* thermal ALD cycle WOF4 / purge / B2H6 / purge for W on W(110), doses: 10 Pa for 2 s then 100 Pa for 10 s, with 5 s purges: a mean-field microkinetic model on rev-vdW-DF2 (worse than guessing on published processes) (remark: this model missed its lab check; saturation is unsure, as dense layers rebuild the surface; no growth of W, with solid B6O favoured; that may be false, as this functional puts deposition too far uphill) net growth per cycle (GPC) of W at 100 °C 0.00 atoms/nm²